Calculated properties

| Crystal | Symmetry | System | Theory | Result |
|---|---|---|---|---|
| Cr2 Mo3 | P4/mmm, #123 | -1.2% axial strain in the [001] direction | OFR2 | density of electronic states g(E) within roughly 0.2 eV on either side of the Fermi level 0.593 states/eV per atom; energy difference ΔE with respect to the unstrained lattice 2.537 meV per atom; tension-positive uniaxial stress -4.943 GPa |
| V3N | P-6m2 | - | PBEsol+SOC | density of electronic states g(E) within roughly 0.2 eV on either side of the Fermi level 1.073 states/eV per atom |
| L12 TiIr3 | Pm-3m, #221 | under 2 GPa | DFT (PBEsol) | density of electronic states g(E) within roughly 0.2 eV on either side of the Fermi level 0.672 states/eV per atom; mean Fermi velocity ⟨vF⟩ 4.898 10⁵ m/s; modulus of rigidity (Hill average) 191.3 GPa; Hill Young's modulus EH 482.7 GPa; elastic stiffness coefficient c11 499.0 GPa; elastic stiffness coefficient c12 257.1 GPa |
| Nb2 Ni1 Sb1 | P21/m, #11 | same cell size and shape as Nb2NiAs | DFT (LDA) | density of electronic states g(E) within roughly 0.2 eV on either side of the Fermi level 0.632 states/eV per atom |
| Al7 Ti3 | C2/m, #12 | - | DFT (LDA) | density of electronic states g(E) within roughly 0.2 eV on either side of the Fermi level 0.481 states/eV per atom |
| Bi2 Co1 In2 Ni1 | R3m, #160 | same cell size and shape as In2CoNiSb2 | DFT (r2SCAN) | density of electronic states g(E) within roughly 0.2 eV on either side of the Fermi level 0.364 states/eV per atom |
| Ag1 La2 Pb1 | Fm-3m, #225 | - | hybrid DFT (HSE06) | density of electronic states g(E) within roughly 0.2 eV on either side of the Fermi level 0.799 states/eV per atom; mean Fermi velocity ⟨vF⟩ 2.776 10⁵ m/s; modulus of rigidity (Hill average) 19.03 GPa; Hill Young's modulus EH 51.00 GPa; elastic stiffness coefficient c11 69.30 GPa; elastic stiffness coefficient c12 45.11 GPa |
| Nb5 Zr4 | P-3m1, #164 | same cell size and shape as Ta4Nb5 | DFT (r2SCAN) | density of electronic states g(E) within roughly 0.2 eV on either side of the Fermi level 1.622 states/eV per atom |